First-principles data

Within revTPSS, Sr2IrNiO6 (I4/m) is found to have a computed band gap E_g of 0.00 eV.
Within RPBE+D3, AgCuGa2Se4 (I-4) (+1% equibiaxial strain in (001)) is found to have a computed band gap E_g of 0.22 eV.